formula, symmetry, method, maximum ρλ over the transport axes [×10⁻¹⁶ Ω m²], transport spin polarization [%]
Mn3Pd4Ga, I4/mmm, r²SCAN, 19.0, 25